First-principles data

Q: What does r²SCAN+rVV10 give for Na2ZrTeSe2 (C2/m)?
A: The electron density of states mass is 2.9 m_e, the effective density of conduction states at 300 K is 1.3e+20 per cm³, the distance to the next conduction band is 0.06 eV, the hole mass is 0.52 m_e, the hole density of states mass is 0.55 m_e and the effective density of valence states at 300 K is 1e+19 per cm³.

Q: What does r²SCAN+rVV10 give for the strontium indium sulfide Sr<sub>2</sub>InS<sub>4</sub> (No. 2)?
A: The electron density of states mass is 2.6 m_e, the effective density of conduction states at 300 K is 1.1e+20 per cm³, the distance to the next conduction band is 0.00 eV, the hole mass is 2.8 m_e, the hole density of states mass is 4.5 m_e and the effective density of valence states at 300 K is 2.4e+20 per cm³.

Q: What does r²SCAN+rVV10 give for Dy<sub>2</sub>GeI<sub>2</sub> (No. 164)?
A: The electron density of states mass is 1.1 m_e, the effective density of conduction states at 300 K is 2.9e+19 per cm³, the distance to the next conduction band is 2.56 eV, the hole mass is 0.90 m_e, the hole density of states mass is 1.8 m_e and the effective density of valence states at 300 K is 6.3e+19 per cm³.

Task: estimate the r²SCAN+rVV10 result for the cesium silver neptunium bromide Cs<sub>3</sub>Ag<sub>2</sub>NpBr<sub>9</sub> (No. 164).
Answer: electron density of states mass 7.6 m_e, effective density of conduction states at 300 K 5.2e+20 per cm³, distance to the next conduction band of its spin 0.00 eV, hole mass 2.5 m_e, hole density of states mass 3.2 m_e and effective density of valence states at 300 K 1.5e+20 per cm³

Q: What does r²SCAN+rVV10 give for Pb<sub>3</sub>As<sub>2</sub>Te<sub>6</sub> (No. 166)?
A: The electron density of states mass is 1.6 m_e, the effective density of conduction states at 300 K is 5.3e+19 per cm³, the distance to the next conduction band is 0.15 eV, the hole mass is 0.21 m_e, the hole density of states mass is 0.36 m_e and the effective density of valence states at 300 K is 5.5e+18 per cm³.

Task: estimate the r²SCAN+U result for the potassium molybdenum fluoride K<sub>3</sub>MoF<sub>8</sub> (No. 15).
Answer: electron density of states mass 16 m_e, effective density of conduction states at 300 K 1.7e+21 per cm³, distance to the next conduction band of its spin 0.00 eV, distance to the conduction bottom of the other spin 0.30 eV, hole mass 26 m_e and hole density of states mass 14 m_e

Q: What does r²SCAN+rVV10 give for Ga<sub>2</sub>TeSe<sub>2</sub> (No. 9)?
A: The electron density of states mass is 0.47 m_e, the effective density of conduction states at 300 K is 8.2e+18 per cm³, the distance to the next conduction band is 0.00 eV, the hole mass is 0.86 m_e, the hole density of states mass is 1.4 m_e and the effective density of valence states at 300 K is 4.2e+19 per cm³.

Task: estimate the r²SCAN+rVV10 result for Ra<sub>2</sub>TeSe<sub>2</sub> (No. 139).
Answer: electron density of states mass 0.65 m_e, effective density of conduction states at 300 K 1.3e+19 per cm³, distance to the next conduction band 0.20 eV, hole mass 0.84 m_e, hole density of states mass 3.4 m_e and effective density of valence states at 300 K 1.6e+20 per cm³